Simulation summary

Q: What does PBEsol ΔSCF on r2SCAN geometries give for the (C_Si + Clᵢ) complex in diamond cubic Si (Fd-3m, cubic) (charge +1, atom: Si with 1 C at 1.93 Å, 1 Cl at 2.13 Å and 2 Si at 2.38 to 2.45 Å, 1.9 Å from the defect) (remark: such values missed their lab check; one k-point can split like atoms by about 0.3 eV; the frozen core may make Si's shifts 10 to 20% too large)?
A: The core-level Si 2p binding-energy shift (relative to the perfect crystal) is 1.50 eV.

Task: estimate the r²SCAN result for an In atom (bonded to 6 O at 2.12 to 2.25 Å) in a-InGaZnO (In:Ga:Zn = 2:3:1) (no defects, quench #1) (remark: such values missed their lab check, which had only other elements; a learned potential made the glass).
Answer: quadrupole coupling C_Q of ¹¹⁵In 132 MHz and field-gradient asymmetry η 0.55

Q: What does rev-vdW-DF2//r2SCAN+rVV10 give for the reaction O-[C3H9Si]* + Hf(NMe2)4 → O-Hf(NMe2)3* + [C3H9Si]NMe2 (Hf(NMe2)4 = tetrakis(dimethylamido)hafnium) at a full inhibitor layer of (diethylamino)trimethylsilane (bound by SiMe3(NEt2) + H* → SiC3H9* + C4H11N; 2.5 per nm²), less one molecule per cell, on amorphous HfO2 with 6.7 OH per nm² (1.19 nm² cell) (remark: not checked against measurements; one patch of a glass that a learned potential made; other bonds change too)?
A: The reaction energy (from the separated reactants to the adsorbed products) is -1.12 eV and the reaction energy (from the separated reactants to the separated products) is -0.42 eV.

Task: estimate the GGA-PBEsol result for nickel at the Σ5 (001) twist grain boundary in face-centered cubic rhodium (1 solute atom per 0.72 nm²) (remark: only its sign in r2SCAN was checked against measurements).
Answer: Rice-Wang change in the work of separation per solute atom (negative if embrittling) (solute at its most stable site on either fracture surface) -0.07 eV

Task: estimate the B2GP-PLYP-D3(BJ)//ωB97X-D3(BJ) result for the gas-phase dissociative electron attachment e⁻ + nBuNH2 → nPr⁻ + CH2NH2 (parent molecule: butylamine) (remark: not checked against measurements).
Answer: thermochemical threshold energy at 0 K 3.46 eV

Q: What does GGA-PBEsol give for a single Cu adatom on Cu(100) with Ta in a quarter of its top layer (remark: not checked against measurements; the adatom is partly embedded, or the surface buckles under it; the added element's arrangement is assumed)?
A: The hopping diffusion barrier in the easiest direction is 0.677 eV and the barrier for exchange with a surface atom is 0.237 eV.

Q: What does detailed balance with unit sticking on optB88-vdW//rev-vdW-DF2 give for HI adsorbed on the (110) facet of Mo₅Si₃ with Si as the terminating layer (remark: the same calculation in rev-vdW-DF2 missed its lab check on binding energies; some starts fell apart, so it may be short-lived)?
A: The log10 of the desorption rate constant in s⁻¹ (200 °C) is 10.6, the log10 of the desorption rate constant in s⁻¹ (300 °C) is 11.4 and the log10 of the desorption rate constant in s⁻¹ (400 °C) is 11.9.

Task: estimate the scalar-relativistic Hartree-Fock result for a neutral C atom interacting with a neutral Se atom in vacuum (lowest state found, E(AB) − E(A) − E(B)) (remark: not checked against measurements).
Answer: interaction energy (0.4 Å apart) 847.5 eV, interaction energy (0.45 Å apart) 606.1 eV, interaction energy (0.5 Å apart) 443.6 eV, interaction energy (0.6 Å apart) 253.7 eV, interaction energy (0.7 Å apart) 155.5 eV and interaction energy (0.8 Å apart) 98.19 eV

Task: estimate the DD-r2SCAN result for S on O's site next to a vacancy of O in α-quartz SiO2 (P3221) (net spin 1 μB at charge -1 and 0 μB at charge -2, in a metastable form at charge -1) (remark: the same atoms are lower as another defect; it has rearranged away from the named sites).
Answer: transition level above valence band (-1/-2) 9.01 eV and transition level below conduction band (-1/-2) 1.57 eV

Q: What does HISS give for Ge_N in beta-Si₃N₄ (P6₃/m, hexagonal) (3-coordinate N site, mean N–Si bond length 1.73 Å, spin-only moments 1 μB (charge +2) and 0 μB (charge +1)) (remark: one charge is never the lowest (negative U); such values missed their lab check)?
A: The vertical emission energy if radiative (electron capture at charge +2) is 5.00 eV and the vertical photoionization energy (hole release from charge +2) is 1.62 eV.

Task: estimate the r²SCAN result for an interstitial O2 molecule in amorphous In-Zn oxide (In:Zn = 2:1) (at a site beside a void where it rests at charge 0 as a triplet O2 molecule, with O bonded to Zn at 2.20 Å, and O bonded to Zn at 2.22 Å) (remark: a learned potential made the glass; not checked against measurements, and a related check on crystals missed; one site in one model).
Answer: transition level below conduction band (0/-2) 0.47 eV

Task: estimate the transition-state theory on HSE06-D3(BJ)//r2SCAN+rVV10 result for bis(cyclopentadienyl)dihydridomolybdenum adsorbed on hydroxylated m-ZrO₂(-111) with 4.5 bridging OH/nm² (simulation cell cross-section 1.33 nm²) (remark: not checked against measurements; includes a rearrangement of the surface).
Answer: Arrhenius activation energy of molecular desorption (250 °C) 1.10 eV, log10 of the rate constant of molecular desorption in s⁻¹ (150 °C) 4.1, log10 of the rate constant of molecular desorption in s⁻¹ (250 °C) 6.7, log10 of the rate constant of molecular desorption in s⁻¹ (350 °C) 8.4 and log10 of the rate constant of molecular desorption in s⁻¹ (450 °C) 9.6

Task: estimate the rev-vdW-DF2//r2SCAN+rVV10 result for the reaction RuO4 → RuO4* (between the inhibitors) at a full inhibitor layer of benzotriazole (bound by benzotriazole → C6H4N3* + ½ H2; 5.0 per nm²), less one molecule per cell, on bare TiN(100) (1.78 nm² cell) (remark: not checked against measurements; the top may be a constrained point on the way into the layer).
Answer: transition-state energy (relative to the separated reactants) 0.49 eV

Q: What does LAK on r2SCAN geometries give for a Ga atom (bonded to 5 O at 1.89 to 2.14 Å) in a-In-Ga-O (cation ratio In:Ga = 1:5) (no defects, quench #2) (remark: such values missed their lab check; a learned potential made the glass)?
A: The quadrupole coupling C_Q of ⁷¹Ga is -20.6 MHz.

Q: What does r2SCAN+rVV10 give for the reaction Ru(EtCp)2 → Ru(EtCp)* + EtCp* (Ru(EtCp)2 = bis(ethylcyclopentadienyl)ruthenium) on bare Ru(0001) (1.01 nm² cell) (remark: a structure isn't fully relaxed)?
A: The lower bound on the transition state's imaginary frequency is 85 cm-1.

Q: What does GGA-PBEsol give for wurtzite AlN with 2.08% Li and 4.17% Hf on the cation sublattice (relaxed lattice parameters and positions (zero stress), one Al₄₅Hf₂LiN₄₈ SQS, no configurational averaging) (remark: the same calculation in r2SCAN+rVV10 missed its lab check)?
A: The optical permittivity perpendicular to c is 4.71 and the optical permittivity along c is 4.97.